Computed values

beta-Si3N4 (P63/m), interstitial Ti, net spin 2 μB at charge 0 and 1 μB at charge -1, in a metastable form at charge 0 by HISS (remark: one charge is never the lowest (negative U); the carrier changes its orbital on the way; from an extrapolated curve; such barriers missed their lab check, and real ones can be far lower) -> classical capture barrier from the configuration-coordinate curves (electron capture at charge 0) 0.43 eV